DFT results

ωB97M-V//r2SCAN+rVV10 run on amorphous HfO2 with 6.7 OH per nm², reaction [C3H4F3S]* + HfCl4 → Cl* + [C3H4F3S]HfCl3 at a full inhibitor layer of CF3C2H4SH (bound by CF3C2H4SH + OH* → C3H4SF3* + H2O; 3.3 per nm²), less one molecule per cell,, 1.19 nm² cell (remark: not checked against measurements; from a constrained structure, not a true saddle; one patch of a glass that a learned potential made; the constraint may raise the top; the products lie above the transition state) finished: TS energy relative to separated reactants = 0.00 eV
optB88-vdW//r2SCAN+rVV10 run on molybdenum (110) surface with an ordered (2×1) oxygen adlayer in three-fold hollows at half-monolayer coverage, reaction [C6H5N]H* + Ru(EtCp)2 → [C6H5N]Ru(EtCp)* + EtCpH (Ru(EtCp)2 = bis(ethylcyclopentadienyl)ruthenium) at a full inhibitor layer of aniline (bound by aniline → C6H6N* + ½ H2; 3.9 per nm²), less one molecule per cell,, 1.82 nm² cell (remark: not checked against measurements; from a constrained structure, not a true saddle) finished: TS energy relative to separated reactants = 3.67 eV, activation energy from the adsorbed state = 4.65 eV
r2SCAN+rVV10 run on alpha-cristobalite SiO2(101) with 4.9 surface hydroxyls per nm² present as single silanols, reaction Ru(tmm)(CO)3 → Ru(tmm)(CO)2* + CO (Ru(tmm)(CO)3 = tricarbonyl(trimethylenemethane)ruthenium) at a full inhibitor layer of (dimethylamino)trimethylsilane (bound by SiMe3(NMe2) + H* → SiC3H9* + C2H7N; 2.5 per nm²), 1.63 nm² cell (remark: not checked against measurements) finished: TS energy relative to separated reactants = 2.06 eV, activation energy from the adsorbed state = 2.53 eV, ΔE_TS = E_TS(with inhibitor) − E_TS(without inhibitor), best site on each surface = 0.95 eV, reaction energy before product desorption, relative to the separated reactants = 1.69 eV, reaction energy from the separated reactants to the separated products = 1.75 eV
r2SCAN+rVV10 run on Ru (0001), bare, reaction Hf(NMe2)4 → C8H23HfN4* + H* (by C-H scission; Hf(NMe2)4 = tetrakis(dimethylamido)hafnium) at a full inhibitor layer of CF3C2H4SH (bound by CF3C2H4SH → C3H4SF3* + ½ H2; 5.7 per nm²), less one molecule per cell,, 1.57 nm² cell (remark: not checked against measurements; an unconfirmed saddle; the reference layer relaxed to a lower form) finished: TS energy relative to separated reactants = 1.13 eV, activation energy from the adsorbed state = 1.70 eV, ΔE_TS = E_TS(with inhibitor) − E_TS(without inhibitor), best site on each surface = 4.70 eV
r2SCAN+rVV10 run on Cu (111), bare, reaction Ru(EtCp)2 → C14H17Ru* + H* (by C-H scission; Ru(EtCp)2 = bis(ethylcyclopentadienyl)ruthenium) at a full inhibitor layer of butanoic acid (bound by nPrCOOH → C4H7O2* + ½ H2; 6.1 per nm²), less one molecule per cell,, 1.48 nm² cell (remark: not checked against measurements; an unconfirmed saddle; the inhibitors move aside, over an unknown barrier) finished: TS energy relative to separated reactants = 1.55 eV, activation energy from the adsorbed state = 2.19 eV, ΔE_TS = E_TS(with inhibitor) − E_TS(without inhibitor), best site on each surface = 1.59 eV
optB88-vdW//r2SCAN+rVV10 run on disordered RuO2 layer on Ru(0001), with 3.8 OH per nm² (a model of ruthenium's native oxide), reaction O-H* + Ru(EtCp)2 → O-Ru(EtCp)* + EtCpH (Ru(EtCp)2 = bis(ethylcyclopentadienyl)ruthenium) at a full inhibitor layer of pyridine (bound by pyridine → pyridine*; 1.9 per nm²), less one molecule per cell,, 1.57 nm² cell (remark: not checked against measurements; its electronic state is in doubt; one patch of a glass that a learned potential made) finished: TS energy relative to separated reactants = 0.16 eV, activation energy from the adsorbed state = 1.83 eV, ΔE_TS = E_TS(with inhibitor) − E_TS(without inhibitor), best site on each surface = 0.06 eV, reaction energy before product desorption, relative to the separated reactants = -0.36 eV, reaction energy from the separated reactants to the separated products = 0.98 eV
optB88-vdW//r2SCAN+rVV10 run on clean TiN(100) surface, reaction Mo(CO)6 → Mo(CO)5* + CO* at a full inhibitor layer of benzenethiol (bound by PhSH → C6H5S* + ½ H2; 2.8 per nm²), less one molecule per cell,, 1.78 nm² cell (remark: not checked against measurements; the inhibitors move aside, over an unknown barrier) finished: TS energy relative to separated reactants = -0.03 eV, ΔE_TS = E_TS(with inhibitor) − E_TS(without inhibitor), best site on each surface = 0.79 eV, reaction energy before product desorption, relative to the separated reactants = -0.97 eV
r2SCAN+rVV10 run on NH2- and H-passivated Si(100)-(2×1) with one of each on every dimer and the NH2 groups lined up on a single side of the row, reaction [C4H9S]* + Ru(EtCp)2 → EtCp* + [C4H9S]Ru(EtCp) (Ru(EtCp)2 = bis(ethylcyclopentadienyl)ruthenium) at a full inhibitor layer of butanethiol (bound by BuSH + NH2* → C4H9S* + NH3; 3.4 per nm²), 1.18 nm² cell (remark: not checked against measurements; from a constrained structure, not a true saddle) finished: TS energy relative to separated reactants = 4.41 eV, activation energy from the adsorbed state = 5.10 eV